Compound; Symmetry; Case; Functional; Remark; Result
the third transition state in the aqueous cleavage of the Si-N bond of Si(NHSiH3)2(NH2)-NHSiH3 (a cluster model of silicon nitride) by HF with H3O⁺; -; "3 further explicit waters, etchant at 1 mol/L, its parts already together, associative path; at this point: Si-N breaks"; B3LYP-D4/C-PCM; -; "Si–N distance to the leaving group 2.492 Å; imag. freq. (abs. value) 156 cm⁻¹"
a-HfO2 slab with 6.7 surface OH per nm²; -; "MoCl5 adsorbed on a full inhibitor layer of acetic acid (bound by AcOH + OH* → C2H3O2* + H2O; 6.7 per nm²), less one molecule per cell,, simulation cell cross-section 1.19 nm²"; transition-state theory on rev-vdW-DF2//r2SCAN+rVV10; "not checked against measurements; one patch of a glass that a learned potential made; with estimated vibrations"; "activation energy for molecular desorption from the Arrhenius equation at 400 °C 1.14 eV; common logarithm of k_des in s⁻¹ for the molecularly adsorbed species leaving intact at 250 °C 8.0; common logarithm of k_des in s⁻¹ for the molecularly adsorbed species leaving intact at 400 °C 10.5; common logarithm of k_des in s⁻¹ for the molecularly adsorbed species leaving intact at 550 °C 12.1"
methylated a-SiO2 slab modeling SiOCH, bearing 2.8 Si-CH3 groups and 1.4 OH groups per nm²; -; reaction O-H* + PH2(tBu) → O-PH2* + isobutane (PH2(tBu) = (tert-butyl)phosphine), simulation cell cross-section 1.45 nm²; r2SCAN+rVV10; "one patch of a glass that a learned potential made; the slab may have a lower form"; interatomic distance across the newly formed P–O bond in the relaxed product 1.65 Å
beta-Ga2O3; C2/m, monoclinic; substitutional nitrogen on the oxygen site neighboring substitutional silicon on the gallium site, energetically preferred configuration in each charge state; DFT-HSE06; not checked against measurements; "minimum principal component of the elastic dipole tensor for q = 0 (positive = expansive) -5.9 eV; intermediate eigenvalue of the elastic dipole tensor in charge state 0 (positive for lattice expansion) -5.4 eV; largest eigenvalue of the defect force-dipole tensor at charge 0 (positive when the defect expands the lattice) -1.1 eV"
Mo(110) (clean surface); -; "C atom (in C4H10Al; bonded to 2 H, C and Al) of reacted AlEt3 (split into C4H10Al (on Mo) and C2H5 (on Mo)), adsorbed at a surface density of 0.89 × 10¹⁴ per cm²"; r2SCAN on r2SCAN+rVV10 geometries; other products may be lower; "C Bader charge (ground state) -0.61 e; final-state partial charge on C from Bader analysis, including the charge of the core hole -1.28 e; ΔN_Bader of the adsorbate (core-hole state minus ground state, overestimates charge transfer) 0.78"
gaseous Mn(MeCp)(CO)2; -; name: dicarbonyl(methylcyclopentadienyl)manganese; ωB97M-V//ωB97X-D3(BJ); not checked against measurements; anion VDE 1.51 eV
isolated neutral Co–Cd diatomic system; -; collision: head-on, energy: CM frame, electronic state: lowest found; scalar-relativistic PBE0; not checked against measurements; "apsis of the collision at 1 eV 2.064 Å; apsis of the collision at 3 eV 1.881 Å; apsis of the collision at 10 eV 1.628 Å; apsis of the collision at 30 eV 1.373 Å; apsis of the collision at 100 eV 1.087 Å; apsis of the collision at 300 eV 0.836 Å"
amorphous InGaZnO4 (cooled at 270 K/ps); -; "In atom (bonded to 6 O; 3.82 Å from the defect) at interstitial H (charge -1; as H on metal; nearest metals In at 1.8 Å, In at 1.9 Å, In at 2.6 Å, Zn at 3.2 Å and In at 3.6 Å)"; DFT-r2SCAN; "such values missed their lab check, which had only other elements; a learned potential made the glass; usually not the lowest form at this charge"; "¹¹⁵In quadrupole coupling C_Q (eQV_zz/h) -183 MHz; electric-field-gradient (EFG) asymmetry η 0.56"
zinc blende AlP; -; substitutional chlorine on the phosphorus site, +2 charge state, excluding phonon scattering by free carriers; r2SCAN + T-matrix and Boltzmann transport; "this method missed its lab check on dopants that give free carriers; the defect's scattering is probably a little low"; "defect concentration for a 10% reduction in lattice thermal conductivity at 300 K 4.4e+18 cm^-3; defect concentration for a 50% reduction in lattice thermal conductivity at 300 K 9.2e+19 cm^-3"
the reaction Al(C2H5)3* → Al(C2H5)2* + C2H5* on Al/Co-terminated CoAl(110); -; -; RPBE//rev-vdW-DF2; this method puts whole depositions too far uphill; ΔE_r (each adsorbed species calculated separately) -0.45 eV
amorphous Si3N4 functionalized with NH2 (4.3/nm²) and NH (4.3/nm²); -; "etch step (*N)SiF3 + HCl(g) → *NH + SiClF3(g) (HCl breaking the last Si-N back bond; once the site has reacted with 2 HF), Si site, reactant r(Si-F) = 1.58, 1.58, 1.58 Å and r(Si-N) = 1.67 Å, rupture of the 1.67 Å bond, A_cell = 1.16 nm²"; HSE06-D3(BJ)//r2SCAN+rVV10; "one patch of a glass that a learned potential made; one site of one small amorphous model; the surface is metastable, as it has a lower form"; "theoretical E_gap (thin slab, incl. surface states, before reaction) 4.66 eV; highest occupied orbital energy of the initial slab on the absolute vacuum scale -5.77 eV; pre-reaction lowest unoccupied energy level of the slab with respect to vacuum -1.10 eV"
PdLa; Cmcm, orthorhombic; -; r2SCAN + SOC + Boltzmann transport; the same calculation in r2SCAN missed its lab check; "phonon-limited electron mean free path at 295 K along the a axis, calculated as ρλ divided by the phonon-limited resistivity 5.44 nm; EMFP at 295 K, ∥ b (ρλ product / phonon-limited resistivity) 5.40 nm; c-axis electron mean free path at 295 K, ρλ/ρ_ph 5.31 nm; a-axis electron mean free path at 295 K (current-weighted average) 5.82 nm; electron mean free path along [010], weighted by contribution to the current, at 295 K 5.60 nm; current-weighted electron mean free path along the c axis at 295 K 5.51 nm"
Si2H6* dissociation to 2 SiH3* on Cu(111); -; -; optB88-vdW//rev-vdW-DF2; "not checked against measurements; an adsorbate has partly split"; ΔE_r (each adsorbed species calculated separately) -0.22 eV
Ti(CH3CH(CH3)O)2 adsorbate on the Al-terminated Al3Ti(110) slab; -; -; RPBE//rev-vdW-DF2; the same calculation in rev-vdW-DF2 missed its lab check; E_form using solid Ti and CH4, H2O and H2 gases as references 2.80 eV
gaseous GaCl2⁺; -; singlet, cation of: gallium dichloride; ωB97X-D3(BJ); -; "Ga–Cl distance (center to ligand) 2.019 Å; Cl-Ga-Cl bond angle 180 deg"
W(110) with a (2×1) array of threefold-coordinated O adatoms at a coverage of 0.5 ML; -; reaction aniline → NHPh* + H* (by N-H scission, on the surface's metal atoms), simulation cell cross-section 1.13 nm²; r2SCAN+rVV10; -; "N–H separation at the saddle point for the bond that breaks 1.37 Å; lower bound on the imaginary frequency of the transition state 1395 cm⁻¹"
TiSi2; Fddd, orthorhombic; suspended (001)-oriented film, 0.64 nm in thickness,, thickness of 3 atomic layers, top surface covered by an ordered layer of adsorbed oxygen at 5.1 atoms nm⁻², lattice parameters ordered a < b < c; DFT-r2SCAN; -; "adsorbate height h_O measured from the film's topmost atom 1.08 Å; minimum distance between adsorbed O and its nearest Si neighbor 1.70 Å; minimum distance between adsorbed O and its nearest Ti neighbor 1.90 Å"
formation of the NHCl⁺/Cl⁻ ion pair in electron collisions with free NHCl2 molecules; -; -; r2SCAN-D4//ωB97X-D3(BJ); "not checked against measurements; a ground state's spin is unsure"; thermodynamic threshold energy at 0 K 8.66 eV
PF2/Co(0001) adsorption system; -; -; rev-vdW-DF2; -; "d_min(P–Co), adsorbate P to surface Co 2.11 Å; F-P bond length of the adsorbed species 1.61 Å"
silicon (100) surface in the 2×1 reconstruction with one fluorine atom bonded to each dimer atom; -; "C atom (bonded to H, N and C; one of 2 alike) of intact adsorbed pyridine, adsorbed at a surface density of 0.85 × 10¹⁴ per cm²"; PBEsol ΔSCF on r2SCAN+rVV10 geometries; "not checked against measurements; at best metastable, as a reacted form is lower; less sure, as electrons probably drifted into a level that the hole pulls down"; core-level C 1s binding-energy shift (relative to C bonded to H, N and C in gaseous pyridine) 0.63 eV
silicon-rich amorphous SiN:H containing 13 at.% hydrogen (modeled as Si52N56H16); -; reaction Si-N + H2 → Si-H + H-N of one molecule with one Si-N bond, attack on Si bonded to 4 N, cleaving one typical 1.71 Å bond to N that links 3 Si, at 105° and 117° to that bond; r2SCAN+rVV10; "the glass is a bond-switching model; the attacked bond doesn't fully break"; "theoretical E_LUMO − E_HOMO at Γ for the TS cell 2.47 eV; theoretical HOMO–LUMO gap of the product cell at Γ 2.47 eV"
wurtzite AlN doped with 16.7% In on the cation sites; -; (0001) film, ε_xx = ε_yy = +1%, single SQS cell (Al40In8N48); r2SCAN+rVV10; -; "CN_eff(Al) 4.0; mean bond length of aluminum atoms 1.909 Å; CN_eff(In) 4.0; mean bond length of indium atoms 2.125 Å; CN_eff(N) 3.8; mean bond length of nitrogen atoms 1.927 Å"
TiC; Fm-3m, cubic; substitutional manganese on the carbon site; DFT-r2SCAN; -; "net Bader charge of manganese -0.21 e; atomic magnetic moment of manganese 2.41 μB; relaxation volume ΔV_rel 11.2 Å³; nearest Mn–Ti separation 2.15 Å; nearest Mn–C separation 2.27 Å"
hydroxylated α-Al2O3(0001), with 15.3 bridging OH per nm²; -; "C atom (in a molecule with no bond to the surface; bonded to O and 2 C; one of 2 alike) of intact adsorbed acetylacetone (enol), coverage 0.73 per nm²"; r2SCAN on r2SCAN+rVV10 geometries; -; "C Bader charge (ground state) 0.84 e; highest minus lowest initial-state C 1s core-level shift (CLS) among like atoms 0.10 eV"
amorphous 2:1:3 indium-gallium-zinc oxide; -; "O atom (bonded to 3 In and 1 Zn; 3.75 Å from the defect) at an O vacancy holding two H (charge +2; as one H on metal and a hydroxyl; the missing O was bonded to 1 In and 2 Zn; nearest metals Zn at 1.9 Å, In at 2.2 Å, Zn at 2.4 Å, In at 3.1 Å and Zn at 3.6 Å)"; DFT-r2SCAN; "not checked against measurements; a learned potential made the glass; without the cell's charged background, about 0.2 eV higher per unit of positive charge; with the core hole its sign may differ"; "ΔE_B(O 1s, initial state) with respect to the pristine-film O average 0.26 eV; initial-state contribution to the O 1s binding energy shift, referenced to the same atom with no defect present 0.20 eV"
amorphous indium zinc oxide (In:Zn = 1:1 in atomic ratio) with interstitial oxygen; -; site with a peroxide configuration at q = 0, O–Zn and O–In bonds of 1.96 and 2.13 Å on one O and 1.92 and 2.35 Å on the other, respectively, E_F at the CBM, referenced to ½O2; HISS; "a learned potential made the glass; not checked against measurements, and a related check on crystals missed; a single hole may be bound too weakly; one site in one model; a lower form of another sort isn't counted"; energy of formation for charge state -1 -0.04 eV
amorphous Ta2O5 with an areal OH density of 4.7 groups/nm²; -; "reaction O-HfCl3* + H2O → O-HfCl2(OH)* + HCl (co-reactant's ligand exchange; following O-H* + HfCl4 → O-HfCl3* + HCl; the grafted Hf is bonded to two O and one OH of the surface), periodic surface cell, 1.27 nm²"; transition-state theory on rev-vdW-DF2//r2SCAN+rVV10; "r2SCAN+rVV10 missed its lab check on barriers; a lower path may exist; one patch of a glass that a learned potential made; other bonds change too; the barrier may be largely the molecule's release from another site; the products lie above the transition state"; "base-10 logarithm of the per-site rate (s⁻¹, per free site) of barrier crossing from the gas at 1 Torr and 100 °C 2.3; base-10 logarithm of the per-site rate (s⁻¹, per free site) of barrier crossing from the gas at 1 Torr and 200 °C 2.3; base-10 logarithm of the per-site rate (s⁻¹, per free site) of barrier crossing from the gas at 1 Torr and 300 °C 2.3; base-10 logarithm of the per-site rate (s⁻¹, per free site) of barrier crossing from the gas at 1 Torr and 400 °C 2.3; log10 k_ads→TS (k in s⁻¹) at 100 °C 3.1; log10 k_ads→TS (k in s⁻¹) at 200 °C 5.1"
YAG (Al5Y3O12); Ia-3d, cubic; substitutional lanthanum on the aluminum site, 16a site, CN = 6 (O), d_avg = 1.92 Å; DD-RSH-CAM; this charge state isn't settled; "nearest-neighbor La-O distance (charge state -1) 2.29 Å; distance of the La atom from the lattice site, charge -1 0.09 Å; nearest-neighbor La-O distance (charge state -2) 2.31 Å; distance of the La atom from the lattice site, charge -2 0.00 Å"
gas-phase dissociation MoMeCl5 → MoCl5 + CH3; -; -; r2SCAN-D4//ωB97X-D3(BJ); not checked against measurements; D_0 0.44 eV
gas-phase DEA reaction SiH(NiPr2) + e⁻ → Si(NiPr2) + H⁻; -; -; B2GP-PLYP-D3(BJ)//ωB97X-D3(BJ); not checked against measurements; thermodynamic threshold energy at 0 K 2.62 eV
wurtzite AlN; -; substitutional carbon on the nitrogen site neighboring hydrogen in an interstitial position, charge -1, spin 1/2, about Cs symmetry, nucleus: Al with 3 N at 1.90 to 1.92 Å and 1 C at 1.92 Å, 3.64 Å from the atom with the most spin; PBEsol on HSE06 geometries; "this charge is never the stable one; the isotropic part lacks core polarization"; "²⁷Al isotropic hyperfine coupling constant 164 MHz; ²⁷Al anisotropic hyperfine constant b (A∥ = a + 2b) 11.0 MHz"
gaseous TiBr3; -; name: titanium tribromide; binary-encounter-Bethe (BEB) theory on Hartree-Fock orbitals with an ωB97M-V threshold; "not checked against measurements; its ionization threshold is unsure; Hartree-Fock's electronic state may differ from DFT's"; "total electron impact ionisation cross-section at 70 eV 14.5 Å²; total electron impact ionisation cross-section at 100 eV 13.7 Å²; total electron impact ionisation cross-section at 200 eV 10.4 Å²; total electron impact ionisation cross-section at 500 eV 5.93 Å²; total electron impact ionisation cross-section at 1000 eV 3.56 Å²"